Q: What does PBEsol give for monoclinic Ta2ScLaO8 in P2?
A: The mixing enthalpy with respect to P2/c LaTaO4 and P2/c ScTaO4 is 49.12 meV atom⁻¹.